Calculated properties

AcIr6Si4 (P-6m2, hexagonal) by r²SCAN -> formation energy per atom -0.8 eV atom⁻¹
SrB2 (P6/mmm, hexagonal) by r²SCAN -> formation energy per atom 0.1 eV atom⁻¹
Th4C2O (R-3m, rhombohedral) by r²SCAN -> formation energy per atom -1.1 eV atom⁻¹
TiCrC2 (P63/mmc, hexagonal) by r²SCAN -> formation energy per atom -0.4 eV atom⁻¹
Mg4CdSe5 (I-4) by r2SCAN+rVV10 -> formation energy per atom -1.3 eV atom⁻¹
BiGa7Ti8F48 (P-1, triclinic) by r2SCAN+U -> formation energy per atom -3.3 eV atom⁻¹
CaPt5 (P6/mmm) by r²SCAN -> formation energy per atom -0.6 eV atom⁻¹
PbMgI4 (P2/m, monoclinic) by HSE06+D3 -> formation energy per atom -0.9 eV atom⁻¹
LiAl7Ti8N16 (P-1) by r²SCAN -> formation energy per atom -1.6 eV atom⁻¹
orthorhombic Gd2TiO5 by r2SCAN+rVV10 -> formation energy per atom -3.7 eV atom⁻¹
Cd2GeO4 (Pnma, orthorhombic) by r²SCAN -> formation energy per atom -1.5 eV atom⁻¹
MnCo5Ga4 (P4/mmm, tetragonal) by r²SCAN -> formation energy per atom -0.2 eV atom⁻¹
Bi6FeNb3O18 (P1) by r²SCAN -> formation energy per atom -2.0 eV atom⁻¹
BiPd3O6 (Cmmm) by r²SCAN -> formation energy per atom -0.7 eV atom⁻¹
Ca2PN3 (Cmce, orthorhombic) by HSE06 -> formation energy per atom -1.2 eV atom⁻¹
Sc3SeS2 (Immm, orthorhombic) by r2SCAN+rVV10 -> formation energy per atom -2.0 eV atom⁻¹
Sr2Au2Bi (Cmmm, orthorhombic) by r2SCAN+rVV10 -> formation energy per atom -0.9 eV atom⁻¹
Y3PtAg2 (P4/mmm, tetragonal) by r²SCAN -> formation energy per atom -0.7 eV atom⁻¹
chalcopyrite CdGeP2 by HSE06 -> formation energy per atom -0.2 eV atom⁻¹; vs experiment: formation enthalpy -97.2 kJ/mol, or -0.252 eV/atom
NiAs-type TiS by GGA-PBEsol -> formation energy per atom -1.6 eV atom⁻¹; vs experiment: formation enthalpy -65 kcal/mol (298 K)
InSb3Te6 (P21/m, monoclinic) by r2SCAN+rVV10 -> formation energy per atom -0.1 eV atom⁻¹
Ni2In9 (P6/mmm, hexagonal) by r2SCAN+rVV10 -> formation energy per atom -0.1 eV atom⁻¹
HgInGaO4 (Imma) by r²SCAN -> formation energy per atom -1.5 eV atom⁻¹
Sr4Sn11MoO16 (P1) by r²SCAN -> formation energy per atom -1.8 eV atom⁻¹
Dy2Co2Ga (Immm) by revTPSS -> formation energy per atom -0.4 eV atom⁻¹
MnGe2Se4 (C2/m, monoclinic) by r2SCAN+rVV10 -> formation energy per atom -0.4 eV atom⁻¹
PtAgBi2 (P-3m1, trigonal) by r²SCAN -> formation energy per atom -0.1 eV atom⁻¹
ScCuIn2 (I4/mmm, tetragonal) by r²SCAN -> formation energy per atom -0.4 eV atom⁻¹
Ba3Bi2RuO9 (P-1, triclinic) by r2SCAN+rVV10 -> formation energy per atom -2.1 eV atom⁻¹
Ba2CuO2Br (R-3m) by r2SCAN+rVV10 -> formation energy per atom -2.3 eV atom⁻¹
Ce2MgCu2 (P4/mbm, tetragonal) by r²SCAN -> formation energy per atom -0.1 eV atom⁻¹
LaAu11Ga (C2/m) by r²SCAN -> formation energy per atom -0.3 eV atom⁻¹